r2SCAN meta-GGA predicts that HfPdGa2 in P4/mmm has a computed band gap with SOC of 0.00 eV. r2SCAN meta-GGA gives MgAu6Ge in I4/mmm a computed band gap with SOC of 0.00 eV.